Simulation summary

Calculations on As incorporated on the Al sublattice in wurtzite AlN (P6₃mc) (charge +1, spin 1/2, about Cs symmetry, nucleus: N with 3 Al at 1.88 to 1.91 Å and 1 As at 2.04 Å, with the most spin) with HSE06 hybrid DFT (remark: this charge is never the stable one) yield a ¹⁴N HFC principal value A_ii (lowest in magnitude) of 64.9 MHz, a ¹⁴N A-tensor eigenvalue of intermediate magnitude of 65.1 MHz, a largest-magnitude principal value of the ¹⁴N hyperfine tensor of 104 MHz and a part of the ¹⁴N hyperfine constant a_iso due to core-electron spin polarization of -12.0 MHz.
With HSE06 hybrid DFT, we obtain for a N–Al defect pair (Nᵢ–Al_Ga) in α-GaN (charge +2, spin 1/2, about C1 symmetry, nucleus: N with 1 N at 1.18 Å and 1 Al at 1.91 Å, part of the defect and with the most spin) a ¹⁴N HFC principal value A_ii (lowest in magnitude) of -10.4 MHz, a ¹⁴N A-tensor eigenvalue of intermediate magnitude of -12.9 MHz, a largest-magnitude principal value of the ¹⁴N hyperfine tensor of 78.9 MHz and a part of the ¹⁴N hyperfine constant a_iso due to core-electron spin polarization of -30.5 MHz.